Simulation summary

HSE06 run on Tl2LaNpSe4 in P2/m finished: theoretical Eg = 1.97 eV
r²SCAN run on CuPtF6 in Cc finished: local magnetic moment on Cu = 0.77 Bohr magnetons
r2SCAN+rVV10 run on FrPbAs in R3m finished: heat of formation = -0.44 eV per atom
r²SCAN run on BaCu2Se3 in P2_1/m finished: Ba-site Vzz = 1.13 ×10²¹ V/m², quadrupole asymmetry parameter for barium = 0.30, abs(CQ) for Ba = 6.46 MHz, highest nuclear quadrupole resonance frequency of barium = 3.28 MHz